Simulation summary

compound	case	theory	remark	ΔE_mix vs. isostructural 2D In6TeSe3S2 and 2D Al6TeSe3S2 [meV/atom]
Al5InTeSe3S2	sheet	PBE	doubtful: it includes the strain energy of another functional's geometry	2.281